DFT results

Q: What does r²SCAN+U give for KCrVF6 in F-43m?
A: The mean atomic volume is 14.1 Å³ per atom.

Q: What does GGA-PBE give for NaCuMnS2 in P2/m?
A: The maximum atomic magnetic moment μ_max is 3.64 μ_B, the saturation magnetization is 0.00 T and the energy of the lowest non-ferromagnetic order relative to the ferromagnetic state is -335 meV per magnetic atom.

When UO3 (orthorhombic) is measured, the formation enthalpy is -1223.8 kJ/mol (298 K).
Task: estimate the r²SCAN+rVV10 result for UO3 in Cmcm.
Answer: heat of formation -3.14 eV atom⁻¹

Q: What does r²SCAN+rVV10 give for SnI3 in R-3?
A: The calculated density is 5.20 g/cm3, the signed distance to the hull of all other phases (positive above) is 82 meV/atom and the cohesion energy is 2.32 eV atom⁻¹.

Q: What does r²SCAN give for ZnSnN2 in Pmc21?
A: The calculated density is 6.55 g/cm3, the signed distance to the hull of all other phases (positive above) is -70 meV/atom and the cohesion energy is 3.67 eV atom⁻¹.

As measured, KLaSiS4 (monoclinic) has a density of 3.127 g/cm³ (single crystal, from X-ray cell).
Q: What does r²SCAN+rVV10 give for KLaSiS4 in P21?
A: The calculated density is 3.12 g/cm3, the signed distance to the hull of all other phases (positive above) is -41 meV/atom and the cohesion energy is 4.89 eV atom⁻¹.

Task: estimate the spin-polarised G₀W₀@HSE06 result for CrAsO4 in I41md (start: HSE06).
Answer: energy of the lowest unoccupied d state relative to the CBM (G0W0 on HSE06) 2.04 eV

Q: What does r²SCAN+rVV10 give for bonacinaite (ScAsO4·2H2O)?
A: The magnetic moment per atom is 0.00 μ_B/atom.

Task: estimate the a study of an altermagnet's splitting in HSE06 (with r²SCAN+U's k-mesh correction) result for GaMoF4 in I41md.
Answer: HSE06-calculated average altermagnetic (AM) splitting of opposite-spin bands 0.039 eV

Task: estimate the GGA-PBE result for TiBeSi in P-6m2.
Answer: heat of formation -0.54 eV atom⁻¹

Q: What does r²SCAN give for Yb2ZrS4 in C2/m?
A: The calculated density is 5.83 g/cm3 and the cohesion energy is 5.25 eV atom⁻¹.

Q: What does r²SCAN give for KHgBr3 in P213?
A: The calculated density is 3.85 g/cm3, the signed distance to the hull of all other phases (positive above) is 69 meV/atom and the cohesion energy is 2.13 eV atom⁻¹.

Task: estimate the r²SCAN result for RhVO4 in P21.
Answer: signed distance to the hull of all other phases (positive above) -36 meV/atom

Q: What does GGA-PBE give for YTa3Ir2B4 in Pmmm?
A: The heat of formation is -0.72 eV atom⁻¹.

Q: What does r²SCAN give for ordered PtIn0.8Al1.2 in I4/mmm?
A: The mean atomic volume is 19.0 Å³ per atom.

Task: estimate the r²SCAN result for EuB2O2S2 in C2/c.
Answer: calculated E_g 0.50 eV

Q: What does r²SCAN give for PdOsCl7 in P42/mmc?
A: The mean atomic volume is 27.4 Å³ per atom.

Task: estimate the r²SCAN result for HfTaFe3Be in P-3m1.
Answer: heat of formation -0.18 eV atom⁻¹

Q: What does r²SCAN give for NdCu2Ge2 in I4/mmm?
A: The heat of formation is -0.59 eV atom⁻¹.

Q: What does HSE give for TlLu(PO4)2 in C2/m?
A: The mean atomic volume is 13.3 Å³ per atom.

Q: What does HSE06+D3 give for Al4O5Cl2 in Immm?
A: The mean atomic volume is 11.7 Å³ per atom.

Q: What does vdW-DF3-opt2 give for BaCuScSe3 in Cmcm?
A: The heat of formation is -1.56 eV atom⁻¹.

Q: What does r²SCAN+rVV10 give for NiPdTe2 in P-3m1?
A: The heat of formation is -0.26 eV atom⁻¹.

Q: What does HSEsol give for Rb2AlS2I in Cccm?
A: The magnetic moment per atom is 0.00 μ_B/atom.

Q: What does r²SCAN give for LiTl4Cl5 in P4/m?
A: The calculated density is 6.05 g/cm3, the signed distance to the hull of all other phases (positive above) is 32 meV/atom and the cohesion energy is 2.96 eV atom⁻¹.

Task: estimate the GGA-PBE result for SrMn2N2 in P-3m1.
Answer: heat of formation -0.36 eV atom⁻¹

Q: What does DD-r²SCANH give for NaBePO4 in I-4?
A: The calculated E_g is 10.53 eV.

Q: What does HSE06, on the structure from r²SCAN, of the electrons alone give for Na2HgO2 in I4/mmm?
A: The refractive index from the HSE06 hybrid functional is 1.805 and the HSE06 birefringence is 0.182.

Q: What does the Bethe-Salpeter equation (on r²SCAN's bands) give for CsHSO4 in P21 (gap: HSE06)?
A: The BSE-calculated electron–hole binding energy of the lowest-lying spin-singlet exciton is 1.480 eV and the singlet–triplet energy gap ΔE_ST is 336.2 meV.

Q: What does r²SCAN give for Li3P7 in P63?
A: The calculated density is 1.68 g/cm3, the signed distance to the hull of all other phases (positive above) is 37 meV/atom and the cohesion energy is 3.24 eV atom⁻¹.

Q: What does r²SCAN+rVV10 give for Cu2MnTe2 in P-4m2?
A: The maximum atomic magnetic moment μ_max is 4.18 μ_B, the saturation magnetization is 0.00 T and the energy of the lowest non-ferromagnetic order relative to the ferromagnetic state is -118 meV per magnetic atom.

Q: What does a study of an altermagnet's splitting in HSE06 (with r²SCAN+U's k-mesh correction) give for Li2Fe3OsO8 in Cc (remark: from a coarse k-mesh)?
A: The HSE06-calculated average altermagnetic (AM) splitting of opposite-spin bands is 0.058 eV.